Compound, System, Functional, Remark, +1/-1 trap level above the valence band edge of 4H-SiC [eV]
interstitial H near the interface of SiO2 on 4H-SiC(1-100), "5.6 Å into the amorphous SiO2 from interface 2, bonded to 1 O at charge +1, bonded to 1 Si at charge -1", r2SCAN meta-GGA, one site in one model; the same calculation in HSE06 missed its lab check, 1.70